DFT results

## NbMo [Fd-3m]
PBEsol+DMFT results
maximum PM-phase persistent d-shell moment: 0.024 Bohr magnetons
largest instantaneous d-electron local moment: 1.765 Bohr magnetons
quasiparticle mass renormalization: 1.094

## GaRu₂Cr [Fm-3m]
PBEsol+DMFT results
maximum PM-phase persistent d-shell moment: 1.487 Bohr magnetons
largest instantaneous d-electron local moment: 2.384 Bohr magnetons
quasiparticle mass renormalization: 2.402

## PdZr₃ [Pm-3n]
PBEsol+DMFT results
maximum PM-phase persistent d-shell moment: 0.020 Bohr magnetons
largest instantaneous d-electron local moment: 0.833 Bohr magnetons
quasiparticle mass renormalization: 1.003

## Zr2VC [P-6m2]
PBEsol+DMFT results
maximum PM-phase persistent d-shell moment: 0.294 Bohr magnetons
largest instantaneous d-electron local moment: 1.813 Bohr magnetons
quasiparticle mass renormalization: 1.141

## SnZnCo₂ [Fm-3m], +1.6% biaxial strain in the (110) plane
PBEsol+DMFT results
maximum PM-phase persistent d-shell moment: 0.297 Bohr magnetons
largest instantaneous d-electron local moment: 1.367 Bohr magnetons
quasiparticle mass renormalization: 1.696

## Pb₂PdLaSi [I4mm]
PBEsol+DMFT results
maximum PM-phase persistent d-shell moment: 0.000 Bohr magnetons
largest instantaneous d-electron local moment: 0.700 Bohr magnetons
quasiparticle mass renormalization: 1.003

## Al₅NiHf [P4/mmm]
PBEsol+DMFT results
maximum PM-phase persistent d-shell moment: 0.006 Bohr magnetons
largest instantaneous d-electron local moment: 0.936 Bohr magnetons
quasiparticle mass renormalization: 1.024

## ordered YTa₀.₅Nb₀.₅Si [P-4m2]
PBEsol+DMFT results
maximum PM-phase persistent d-shell moment: 0.122 Bohr magnetons
largest instantaneous d-electron local moment: 1.712 Bohr magnetons
quasiparticle mass renormalization: 1.015

## NbZnF₆ [P312], at 5 GPa
PBEsol+DMFT results
maximum PM-phase persistent d-shell moment: 0.930 Bohr magnetons
largest instantaneous d-electron local moment: 1.330 Bohr magnetons

## VSe₄ [P4/mcc]
PBEsol+DMFT results
maximum PM-phase persistent d-shell moment: 0.336 Bohr magnetons
largest instantaneous d-electron local moment: 1.861 Bohr magnetons
quasiparticle mass renormalization: 1.375

## Pd [Fm-3m], -0.8% biaxial strain in the (110) plane
PBEsol+DMFT results
maximum PM-phase persistent d-shell moment: 0.131 Bohr magnetons
largest instantaneous d-electron local moment: 0.733 Bohr magnetons
quasiparticle mass renormalization: 1.283

## Ti₃TaC₂ [P-3m1]
PBEsol+DMFT results
maximum PM-phase persistent d-shell moment: 0.135 Bohr magnetons
largest instantaneous d-electron local moment: 1.548 Bohr magnetons
quasiparticle mass renormalization: 1.098

## Pd₂Ti [I4/mmm]
PBEsol+DMFT results
maximum PM-phase persistent d-shell moment: 0.139 Bohr magnetons
largest instantaneous d-electron local moment: 1.589 Bohr magnetons
quasiparticle mass renormalization: 1.142

## CsCl-type GaCo
PBEsol+DMFT results
maximum PM-phase persistent d-shell moment: 0.209 Bohr magnetons
largest instantaneous d-electron local moment: 1.371 Bohr magnetons
quasiparticle mass renormalization: 1.484

## W2CrS4Se2 [P3m1]
PBEsol+DMFT results
maximum PM-phase persistent d-shell moment: 0.088 Bohr magnetons
largest instantaneous d-electron local moment: 2.016 Bohr magnetons

## Pt₂CuNi₃ [C2/m]
PBEsol+DMFT results
maximum PM-phase persistent d-shell moment: 0.446 Bohr magnetons
largest instantaneous d-electron local moment: 1.048 Bohr magnetons
quasiparticle mass renormalization: 2.253

## ordered V₂Si₀.₅Sn₀.₅C [P-6m2]
PBEsol+DMFT results
maximum PM-phase persistent d-shell moment: 0.238 Bohr magnetons
largest instantaneous d-electron local moment: 1.820 Bohr magnetons
quasiparticle mass renormalization: 1.222

## ZrTiAs2 [P63mc]
PBEsol+DMFT results
maximum PM-phase persistent d-shell moment: 0.143 Bohr magnetons
largest instantaneous d-electron local moment: 1.618 Bohr magnetons
quasiparticle mass renormalization: 1.142

## sodium nickel oxide [P2₁/c], +1.5% shear strain between [100] and [010]
PBEsol+DMFT results
maximum PM-phase persistent d-shell moment: 1.000 Bohr magnetons
largest instantaneous d-electron local moment: 1.368 Bohr magnetons
quasiparticle mass renormalization: 3.810

## corundum vanadium sesquioxide [R-3c], +2% biaxial strain in the (11-20) plane, other dimensions held
PBEsol+DMFT results
maximum PM-phase persistent d-shell moment: 1.187 Bohr magnetons
largest instantaneous d-electron local moment: 1.923 Bohr magnetons
quasiparticle mass renormalization: 3.279

## Ni₂RhTa [I-4m2]
PBEsol+DMFT results
maximum PM-phase persistent d-shell moment: 0.110 Bohr magnetons
largest instantaneous d-electron local moment: 1.218 Bohr magnetons
quasiparticle mass renormalization: 1.310

## MoIr5 [Cmmm], at 4 GPa
PBEsol+DMFT results
maximum PM-phase persistent d-shell moment: 0.105 Bohr magnetons
largest instantaneous d-electron local moment: 1.746 Bohr magnetons
quasiparticle mass renormalization: 1.024

## NbCrBa₂SO₅ [I4mm]
PBEsol+DMFT results
remark: not the ground state
maximum PM-phase persistent d-shell moment: 2.958 Bohr magnetons
largest instantaneous d-electron local moment: 3.121 Bohr magnetons

## Au₃Ni [P4/mmm]
PBEsol+DMFT results
maximum PM-phase persistent d-shell moment: 0.370 Bohr magnetons
largest instantaneous d-electron local moment: 1.002 Bohr magnetons
quasiparticle mass renormalization: 1.998